[DFT-HSE06] Ag2Au6GaSb (C2): N(E) within ~0.2 eV of EF = 0.220 states/eV per atom
[PBEsol+SOC] tetragonal U3Si (triuranium silicide) (I4/mmm): N(E) within ~0.2 eV of EF = 2.187 states/eV per atom, total energy with respect to the Pm-3m structure = -32.78 meV per atom
[DFT-PBEsol] monoclinic Co3 Cu1 Ni4 (P2/m): N(E) within ~0.2 eV of EF = 1.084 states/eV per atom, electron spin polarization in an energy window around EF = -72.38 %, largest local magnetic moment (spin contribution) = 1.696 μB
[r2SCAN+rVV10] monoclinic Mn2 Nb1 Te6 (C2/m), biaxial ε∥ = +0.8%, (010) plane: N(E) within ~0.2 eV of EF = 0.595 states/eV per atom, electron spin polarization in an energy window around EF = 5.69 %, largest local magnetic moment (spin contribution) = 3.375 μB
[vdW-DF-cx] tetragonal Ag1 Mn1 Sc2 (P4/mmm): N(E) within ~0.2 eV of EF = 0.910 states/eV per atom, average Fermi velocity = 3.012 10⁵ m/s, electron spin polarization in an energy window around EF = -46.94 %, largest local magnetic moment (spin contribution) = 1.254 μB
[DFT-r2SCAN] monoclinic Fe1 Hf1 Ta4 (C2/m): N(E) within ~0.2 eV of EF = 1.010 states/eV per atom, electron spin polarization in an energy window around EF = 0.74 %, largest local magnetic moment (spin contribution) = 1.776 μB
[vdW-DF-C09] V2NbIr3 (P4/mmm): N(E) within ~0.2 eV of EF = 1.006 states/eV per atom
[r2SCAN+rVV10] USi3 (Pm-3m), +1.5% biaxial strain in the (001) plane: N(E) within ~0.2 eV of EF = 0.691 states/eV per atom, average Fermi velocity = 4.502 10⁵ m/s, strain energy = 5.968 meV per atom, mean biaxial stress (tension positive) = 3.888 GPa
[optPBE-vdW] orthorhombic Ga1 Hf2 Nb1 (Cmcm), in the Hf2NbAl lattice: N(E) within ~0.2 eV of EF = 0.866 states/eV per atom
[DFT-PBEsol] tetragonal Ba2 Sr2 Zn1 (I4/mmm), [100] axis strained by +2.25%, remaining dimensions unchanged: N(E) within ~0.2 eV of EF = 1.165 states/eV per atom, strain energy = 1.706 meV per atom, uniaxial stress σ (positive in tension) = 0.669 GPa
[DFT-PBEsol] rhombohedral Ag3 Ru4 (R-3m), biaxial ε∥ = +1%, (0001) plane: N(E) within ~0.2 eV of EF = 0.986 states/eV per atom, strain energy = 4.049 meV per atom, mean biaxial stress (tension positive) = 4.533 GPa
[BLYP] hexagonal In2 Pd6 Sb1 Sn1 (P-6m2), in the Ni6In2SnSb lattice: N(E) within ~0.2 eV of EF = 0.358 states/eV per atom
[DFT-PBEsol] trigonal Al6 Cu3 Pt1 (P3m1): N(E) within ~0.2 eV of EF = 0.287 states/eV per atom
[DFT-HSE06] orthorhombic Ga1 Pt3 Y4 (Pmm2), biaxial ε∥ = +1%, (001) plane: N(E) within ~0.2 eV of EF = 0.558 states/eV per atom, strain energy = 1.989 meV per atom, mean biaxial stress (tension positive) = 1.261 GPa
[r2SCAN+rVV10] orthorhombic Mn1 Sc2 Ta1 (Imm2): N(E) within ~0.2 eV of EF = 0.777 states/eV per atom, average Fermi velocity = 2.983 10⁵ m/s
[DFT-PBEsol] orthorhombic Ba1 Ga5 Ru2 (Immm), in the BaCo2Ga5 lattice: N(E) within ~0.2 eV of EF = 0.564 states/eV per atom